Computed values

Task: estimate the PBE+U result for EuHgSnS<sub>4</sub> [Pnn2].
Answer: lattice constant a 10.56 Å, lattice constant b 10.65 Å and lattice constant c 6.658 Å

Q: What does GGA-PBE give for wurtzite GaAs (-2.4% equibiaxial strain in (0001))?
A: The computed band gap is 0.30 eV.
Experiment gives unstrained GaAs (phase not stated) a band gap of 1.42 eV (298 K, direct, intrinsic).